First-principles data

We ran a learned potential, on a structure that the potential relaxed and DFT didn't on PbRu5Si4 (I4/mmm) and found that its mean atomic volume of the structure optimised with a machine-learned potential and not with DFT is 14.06 Å^3/atom, its MLFF formation energy E_form of the MLFF-optimised structure without DFT re-optimisation is -0.396 eV atom⁻¹ and its ΔE_MLIP vs. competing phases (MLIP-relaxed, not DFT-relaxed) is 128 meV per atom.

We ran DFT-r2SCAN on a (100)-oriented Ti2MnO4 surface (Fd-3m) and found that its WF is 3.5 eV.

When a (001)-oriented Nb2CdHgO7 surface (Ima2) is calculated with DFT-r2SCAN (remark: may be polar), the surface formation energy is 1.2 J m⁻².

When a (100)-oriented Zn2Fe3B surface (P4_132) is calculated with DFT-r2SCAN, the surface formation energy is 2.2 J m⁻².

We ran HSE06+D3 on NbTaCs8As2S6 (R3) and found that its theoretical Eg (direct) is 2.68 eV, its theoretical band gap with SOC is 2.61 eV, its theoretical density is 4.21 g/cc and its energy above the convex hull of competing phases is 72 meV per atom.

We ran r²SCAN+rVV10 on a (100)-oriented AuCu3I4 surface (P-43m) (remark: perhaps lowered by a distortion) and found that its surface formation energy is 0.2 J m⁻².

When ZnYC6 (P6/mmm) is calculated with r²SCAN+D4 (remark: the magnetic order is undecided), the magnetization M is 0.0 μB/atom.

When CsTa4Te6 (P-1) is calculated with r²SCAN+rVV10, the surface energy of the most stable facet and termination is 0.17 J m⁻².

When KTaSe2 (P63/mmc) is calculated with DFT-HSE06, the theoretical electronic band gap is 1.1 eV.

We ran r²SCAN+rVV10 on NdTlS2 (R-3m) and found that its bulk modulus B0 is 49 GPa.

We ran DFT-r2SCAN on a (0001)-oriented V2Ni2BaO8 surface (R-3) (remark: on (0001), O next to Ba and V, H to O) and found that its kinetic barrier to dissociation of surface-bound H2O with the r2SCAN meta-GGA is 0.90 eV, its ETS for H2O dissociation in r2SCAN is -0.02 eV and its final-state energy for H2O dissociation onto adjacent sites (r2SCAN) is -0.08 eV.

When a (0001)-oriented Mo3W6Se26S16 surface (P3) is calculated with r²SCAN+rVV10, the E_vac − E_VBM (semilocal DFT) is 5.44 eV and the semilocal EA is 4.07 eV.

We ran r²SCAN+U on BaLa2Fe2O7 (P42/mnm) and found that its theoretical electronic band gap is 2.8 eV.

We ran r²SCAN+rVV10, against HSE06's band edges on silicon-site aluminum in SnMg2SiP4 (I-4) and found that its donor level below the CBM is 2.02 eV, its aluminum acceptor depth relative to the valence band edge is 0.31 eV and its energy separation between the deepest defect level and the nearest band edge is 0.31 eV.

We ran DFT-r2SCAN on La4Ba3Ge13 (Cmcm) and found that its bulk modulus B0 is 51 GPa.

When BeMoSi (Pnma) is calculated with DFT-r2SCAN, the bulk modulus B0 is 199 GPa.